Simulation summary

rhombohedral C60 polymer (C) | r²SCAN+rVV10 | bulk modulus B0 56 GPa; vs expt.: C (diamond, Fd-3m): bulk modulus = 443 GPa (polycrystal, CVD diamond)
K3MnO3Se (space group R3c) | DFT-r2SCAN | bulk modulus B0 28 GPa